| crystal | case | theory | remark | minimum log10 ratio of the uptake rate on Cu(111) to that on SiOCH at 150 °C | minimum log10 ratio of the uptake rate on Cu(111) to that on SiOCH at 250 °C | minimum log10 ratio of the uptake rate on Cu(111) to that on SiOCH at 350 °C | upper limit of log10 of the uptake rate on Cu(111) over that on SiOCH at 150 °C | upper limit of log10 of the uptake rate on Cu(111) over that on SiOCH at 250 °C | upper limit of log10 of the uptake rate on Cu(111) over that on SiOCH at 350 °C |
|---|---|---|---|---|---|---|---|---|---|
| bare Cu(111) vs. methylated a-SiO2 as a SiOCH model (2.8 nm⁻² Si-CH3, 1.4 nm⁻² OH) | initial uptake of dicarbonyl(cyclopentadienyl)(ethyl)ruthenium after the inhibitor bis(dimethylamino)dimethylsilane (100 Pa; a full layer wherever it stays), precursor at 10 Pa | transition-state theory on optB88-vdW//r2SCAN+rVV10 (no better than guessing on published processes) | r2SCAN+rVV10 missed its lab check on sticking probabilities; first steps on ideal surfaces, not a film's selectivity; one patch of a glass that a learned potential made; the limits are for a further step that takes 1 s or no time; the slab may have a lower form; this approach missed its lab check on selectivity; uptake on Cu(111) may be too low | 8.6 | 6.0 | 3.3 | 13.5 | 10.0 | 8.0 |